Computed values

Q: What does TASK give for near-interface H interstitial in the m-HfO$_2$(001)/a-SiO$_2$ stack (depth of 1.6 Å in amorphous SiO$_2$ from interface 1, 1 O neighbor(s) in charge state +1, 1 Si neighbor(s) in charge state -1) (remark: one site in one model; a metastable level in HSE06; includes a wider rearrangement of the stack; the H stays a proton, with its electrons on the stack's own atoms; the same calculation in HSE06 missed its lab check)?
A: The CTL (+1/0) relative to the m-HfO$_2$ VBM is 5.46 eV and the CTL (0/-1) relative to the m-HfO$_2$ VBM is 2.54 eV.